First-principles data

| compound | symmetry | case | method | remark | Eb to the dislocation (q = 0, Eb > 0 attractive) [eV] |
|---|---|---|---|---|---|
| cubic silicon | Fd-3m | sulfur interstitial at the extrinsic Frank partial, Burgers vector 1/3⟨111⟩, line along ⟨110⟩, fault plane (111), core structure: 5/7 ring, with every atom fourfold, one defect per 15.4 Å of line | HSE06 on r2SCAN geometries | the same calculation in r2SCAN missed its lab check | 2.22 |